r²SCAN run on Cu at the Σ11 (113)[1-10] STGB in fcc Ir, substituting for Ir, 8.16 solute atoms per nm² finished: shortest Cu-Ir distance = 2.51 Å, shortest Cu-Cu distance = 2.72 Å, Bader charge of the Cu solute = 0.33 e, expansion normal to the boundary, relative to the clean one = -0.14 Å